At the r2SCAN meta-GGA level, orthorhombic SnPd4Ge (space group Pnma) shows a Pd 4d projected DOS at the Fermi level (states/eV per Pd atom) of 0.11, a Sn 5s projected DOS at the Fermi level (states/eV per Sn atom) of 0.055, a Sn 5p projected DOS at the Fermi level (states/eV per Sn atom) of 0.26, a Ge 4s projected DOS at the Fermi level (states/eV per Ge atom) of 0.044 and a Ge 4p projected DOS at the Fermi level (states/eV per Ge atom) of 0.24.

According to r2SCAN meta-GGA, orthorhombic WTiB (space group Fmmm) has a mean atomic volume of 12.2 Å^3/atom.

At the r2SCAN meta-GGA level, tetragonal Cu3BSe4 (space group I-42m) shows a bare Drude plasma energy of 3.10 eV, a smallest eigenvalue of the unscreened plasma frequency tensor of 2.95 eV, a lowest plasmon energy of 2.05 eV, a photon-energy span of the clear window above the plasmon of 0.42 eV, a negative of the ratio of the real to the imaginary part of the permittivity at 633 nm of 0.81 and a solar-weighted absorptance of an optically thick sample of 50 %.

According to r2SCAN+rVV10, trigonal SnInScBr6 (space group P312) has a mean atomic volume of 34.4 Å^3/atom.

At the r2SCAN shifted to the HSE06 gap level, monoclinic NbInO4 (space group C2/m) shows a refractive index at 589 nm for light polarized at 26° to a of 1.99, a 589 nm refractive index for polarization 43° off the c-axis of 2.06 and a RI at 589 nm (along b) of 2.06.

According to r2SCAN+rVV10, orthorhombic Y2CaTe4 (space group Imma) has a Pugh's ductility index (B/G) of 1.50, a longitudinal acoustic velocity of 3.75 km/s, a shear-wave speed cs of 2.22 km/s, a Debye sound velocity vD of 2.46 km/s, a Debye temp. of 226 K and a minimum lattice thermal conductivity κ_min of 0.43 W/m·K.

At the HSE06 hybrid DFT level, rhombohedral RbZr2P3O12 (space group R-3c) shows a calculated smallest direct band-gap energy Eg,dir of 6.35 eV and a calculated band gap with SOC of 6.33 eV.

According to HSE06 hybrid DFT, monoclinic CdHgSe2 (space group Cm) has a calculated band gap Eg of 0.67 eV.

According to r2SCAN meta-GGA, tetragonal PtMn2Ti3 (space group P4/mmm) has an avg. Bader charge (Ti) of 1.27 e, an avg. Bader charge (Mn) of -1.14 e and an avg. Bader charge (Pt) of -1.52 e.

At the HSE06 hybrid DFT level, CoRh3 (space group Imm2) shows a calculated band gap Eg of 0.00 eV.

At the r2SCAN+rVV10 level, orthorhombic Cd2I3Br (space group Pmm2) shows an E_hull of 48 meV atom⁻¹, an atomisation energy per atom of 2.16 eV/atom, a mass per unit volume of 4.93 g/cm3 and a ΔHf (incl. SOC) of -0.735 eV/atom.

At the r2SCAN meta-GGA level, CaAu8Ga2 (space group C2/m) shows an avg. Bader vol. (Ca) of 12.6 Å³, an avg. Bader vol. (Au) of 20.6 Å³ and an avg. Bader vol. (Ga) of 12.4 Å³.

According to r2SCAN+rVV10, trigonal AuBiTe (space group P3m1) has a bare Drude plasma energy of 5.34 eV, a lowest plasmon energy of 11.11 eV, a negative of the ratio of the real to the imaginary part of the permittivity at 633 nm of 1.3, a solar-weighted absorptance of an optically thick sample of 20 %, a visible light transmittance of a 10 nm film of 15 % and a spectral width of the indefinite-permittivity range of 0.00 eV.

As measured, ScSb (Fm-3m) has a bulk modulus of 58 GPa. According to r2SCAN+rVV10, hexagonal ScSb (space group P63/mmc) has a shear modulus of 44.3 GPa, a Young modulus of 110 GPa, a Poisson's ratio σ of 0.25, a mass per unit volume of 5.39 g/cm3, a modulus of hydrostatic compression of 72.1 GPa and a universal anisotropy index A^U of 0.56.

At the r2SCAN meta-GGA level, C14 Mg2Er shows an Im ε_inter at ħω = 3 eV of 9.6 and an Im ε_inter at ħω = 5 eV of 5.0.

According to r2SCAN meta-GGA, tetragonal In6Ag2Ba (space group P4/mmm) (remark: metallic, and in good metals electrons carry most of the heat) has a Pugh's ductility index (B/G) of 3.28, a longitudinal acoustic velocity of 3.01 km/s, a shear-wave speed cs of 1.40 km/s, a Debye sound velocity vD of 1.58 km/s, a Debye temp. of 157 K and a minimum lattice thermal conductivity κ_min of 0.36 W/m·K.

At the r2SCAN meta-GGA level, tetragonal Rh3Nb2Mg (space group P4/mmm) shows a compression modulus of 174 GPa.

According to r2SCAN meta-GGA, orthorhombic Ag2Ca (space group Cmcm) has an avg. Bader charge (Ca) of 1.38 e and an avg. Bader charge (Ag) of -0.69 e.

At the r2SCAN meta-GGA level, Eu2BrClF2 (space group P4mm) shows a DOS effective mass md* of the conduction band of 0.42 mₑ, an effective density of states in the conduction band at 300 K of 6.8e+18 cm^-3, a splitting between the lowest CB and the next like-spin CB of 0.52 eV, a separation between Ec↑ and Ec↓ of 0.34 eV, a density of states effective mass of holes of 41 mₑ and an effective density of states in the valence band at 300 K of 6.6e+21 cm^-3.

According to r2SCAN meta-GGA, Th2Rh6B (space group Fm-3m) has an E_f of -0.92 eV/atom.

At the r2SCAN+rVV10 level, KEuHgSb (space group F-43m) shows a size of the spin moment per europium atom with spin-orbit interaction included of 6.89 Bohr magnetons and a spin contribution to the total magnetic moment with SOC of 6.97 μB per formula unit.

According to r2SCAN meta-GGA, monoclinic Rb2Si2O5 (space group C2/c) has an effective mass of electrons of 0.48 mₑ.

According to r2SCAN meta-GGA, orthorhombic AlNi2Lu2 (space group Immm) has a CIELAB lightness L* of 78, a CIELAB red-green coordinate a* of 1, a CIE b* of 2 and a CIELAB chroma C* of 3.

According to r2SCAN meta-GGA, 119Sn Mössbauer spectroscopy of triclinic Sn2Au4Ag3 (space group P-1) has a tin isomer shift referenced to SnO2 or CaSnO3 of 2.30 mm/s, a QS(Sn) of -0.28 mm/s, a principal component of the electric field gradient at the tin site of 3.31 ×10²¹ V/m² and an EFG asymmetry parameter η at the Sn site of 0.22.

At the r2SCAN meta-GGA level, PdCuAl3 (space group Cmc21) shows a real relative permittivity (n² − k²) at 633 nm of -2.0 and an imaginary relative permittivity (2nk) at 633 nm of 34.

According to r2SCAN+rVV10 shifted to the HSE06 gap, triclinic MnY6Br10 (space group P-1) has a long-wavelength refractive index of 2.62, a high-frequency dielectric constant ε∞ of 6.88, a 589 nm refractive index of 2.09, a zero-frequency electronic birefringence Δn(0) of 0.170, an optical anisotropy Δn (589 nm) of 0.527 and a threshold energy for direct absorption of 1 per micrometer of 0.66 eV.

According to r2SCAN meta-GGA, hexagonal Al3Pd2Ca (space group P6/mmm) has a real relative permittivity (n² − k²) at 633 nm of -5.2 and an imaginary relative permittivity (2nk) at 633 nm of 6.5.

According to r2SCAN+rVV10, triclinic C20H22CuN4O8 (space group P-1) has an avg. Bader charge (N) of -1.32 e, an avg. Bader charge (H) of 0.32 e, an avg. Bader charge (Cu) of 1.26 e, an avg. Bader charge (C) of 0.36 e and an avg. Bader charge (O) of -1.27 e.

At the r2SCAN meta-GGA level, the 119Sn Mössbauer spectrum of Y2In2AlSn3 (space group Pmmm) shows an average isomer shift relative to CaSnO3 or SnO2 of 2.37 mm/s.

According to r2SCAN meta-GGA, VRuB (space group P-62m) has a bare Drude plasma energy of 2.72 eV, a smallest eigenvalue of the unscreened plasma frequency tensor of 2.12 eV, a lowest plasmon energy of 11.27 eV, a solar-weighted absorptance of an optically thick sample of 43 %, a visible light transmittance of a 10 nm film of 11 % and a spectral width of the indefinite-permittivity range of 0.00 eV.

According to r2SCAN meta-GGA, triclinic PdRhLa3 (space group P-1) has a Drude plasma energy ħΩ_p of 2.45 eV, a r.m.s. Fermi speed of 2.75 ×10⁵ m/s, a ρ0λ product of 24.0 ×10⁻¹⁶ Ω m², a lowest Drude plasma frequency of 2.16 eV, an ωp,max of 2.75 eV and a ρλ product along the best axis of 19.3 ×10⁻¹⁶ Ω m².

According to r2SCAN meta-GGA, monoclinic HfSrS3 (space group P21/m) has a hole effective mass along c of 0.65 mₑ, a b-axis hole effective mass of 0.99 mₑ and an effective hole mass mh along the reciprocal axis a* of 2.7 mₑ.